DFT results

According to PBEsol, Cu substituting for Ni (site 2 of 3) in Co2Pt2Ni3 (R3m) (8.33% Cu) has a density of states within about 0.4 eV of the Fermi energy of 1.150 states/eV per atom, a near-EF spin polarization of -64.10 % and a highest spin magnetic moment among all atomic sites of 1.851 μB. According to r2SCAN, a bismuth-on-palladium substitution (Bi_Pd) in CsCl-type PdIn (1-in-16 replacement) has a density of states within about 0.4 eV of the Fermi energy of 0.319 states/eV per atom. According to PBEsol, Ga substituting for Cu in CaCuO2 (P4/mmm) (1 in 8) has a density of states within about 0.4 eV of the Fermi energy of 0.149 states/eV per atom. At the MS1 level, a neutral Ni vacancy in RuPtNi2Si8 (P-1) (36-atom cell) shows a density of states within about 0.4 eV of the Fermi energy of 0.265 states/eV per atom.